r2SCAN+rVV10 run on shorted capacitor of polar (Pca21) Hf0.5Zr0.5O2 (001) on Ti-ended TiN(111) and under RuAl(110), 8 cation planes thick, ordered alloy, rock-salt TiN and CsCl-type RuAl strained to fit the film, abrupt single-domain model, polarization counted from cubic fluorite, polarized toward the top interface, at the interface that the polarization points toward (remark: not checked against measurements; the film reconstructed here) finished: number of contacts from film Zr to electrode Ru, normalized by interface area = 7.6 per nm², d_min(Zr_film–Ru_electrode) = 2.48 Å, avg. contact length, film Zr to electrode Ru = 3.05 Å, number of contacts from film Hf to electrode Ru, normalized by interface area = 6.3 per nm², d_min(Hf_film–Ru_electrode) = 2.59 Å, avg. contact length, film Hf to electrode Ru = 2.97 Å